Q: What does r2SCAN with half a core hole give for an O atom (of a hydroxyl; neighbours Zn at 2.02 Å (which has 4 O), Zn at 2.09 Å (5 O), In at 2.17 Å (6 O); H at 0.996 Å; 1.0 Å from the defect) at interstitial H (charge +1; as a hydroxyl; nearest metals Zn at 2.4 Å, In at 2.6 Å, Zn at 2.6 Å, Ga at 2.7 Å and In at 2.8 Å) in a-In–Ga–Zn–O with cation ratio In:Ga:Zn = 2:1:1 (remark: such values missed their lab check; a learned potential made the glass; includes a lasting rearrangement of the glass)?
A: The shift of the onset of the O K-edge absorption (relative to the same atom without the defect) is 1.80 eV and the shift of the centroid of the O K-edge absorption (relative to the same atom without the defect) is 1.42 eV.

Task: estimate the r2SCAN meta-GGA result for N_Ga in α-gallium nitride (q = +2).
Answer: Bader charge of Ga (mean over 4 atoms 3.2 Å from the defect's centre) 1.60 e, Bader charge of N (one atom 3.2 Å from the defect's centre) -1.60 e, Bader charge of N (mean over 2 atoms 3.3 Å from the defect's centre) -1.59 e and Bader charge of Ga (one atom 3.7 Å from the defect's centre) 1.54 e

Q: What does HSE06 hybrid DFT give for a single nitrogen vacancy near the interface of fully strained Al0.25Ga0.75N on (0001)-oriented GaN (4.1 Å into the Al0.25Ga0.75N from interface 2, the N face, (000-1), of GaN against Al0.25Ga0.75N, at a site bonded to 1 Al + 3 Ga) (remark: one site in one model; one charge is only metastable; this method missed its lab check)?
A: The vertical level above valence band of GaN (charge -1 to 0) is 2.47 eV, the relaxation energy after the vertical transition (charge -1 to 0) is 0.79 eV and the mass-weighted displacement ΔQ between the charge states (0/-1) is 2.7 amu^½ Å.

Q: What does r2SCAN meta-GGA give for interstitial H diffusion in PtAl2 (platinum dialuminide) in Fm-3m (at the top of the highest barrier on the 3D diffusion pathway, 2 Al and 2 Pt neighboring H) (remark: the saddle has a very soft mode, so its vibrations are rough)?
A: The vibrational energy ħω of H in the fixed host (lower of two modes across the path) is 31 meV and the vibrational energy ħω of H in the fixed host (higher of two modes across the path) is 212 meV.

Task: estimate the PBE0-D3(BJ)//ωB97X-D3(BJ) result for the AlH(CH3)2···NH2 pre-reaction complex for gas-phase abstraction leading to Al(CH3)2 + NH3 (in the doublet electronic state) (remark: not checked against measurements).
Answer: enthalpy at 298 K relative to the separated reactants -139.1 kJ/mol

Q: What does rev-vdW-DF2 give for the dissociation of adsorbed CHCO into adsorbed CHC and O on Mo(111) (remark: this method missed its lab check)?
A: The activation barrier from the adsorbed reactant is 0.76 eV.

Task: estimate the HSE06 on r2SCAN geometries result for an O atom (bonded to 3 In; 2.70 Å from the defect) at an O vacancy holding one H (charge +1; as H on metal; the missing O was bonded to 2 In and 1 Ga; nearest metals In at 2.0 Å, In at 2.1 Å, Ga at 2.8 Å, In at 3.1 Å and Ga at 3.2 Å) in a-In-Ga-O (cation ratio In:Ga = 2:1) (remark: such values missed their lab check; a learned potential made the glass; includes a lasting rearrangement of the glass).
Answer: quadrupole coupling C_Q of ¹⁷O 5.41 MHz

Task: estimate the ωB97M-V//ωB97X-D3(BJ) result for the gas-phase dissociative ionization e⁻ + OAc → CH3CO + O⁺ + 2 e⁻ (parent molecule: the neutral radical of the acetato ligand) (remark: not checked against measurements).
Answer: thermochemical threshold energy at 0 K 18.16 eV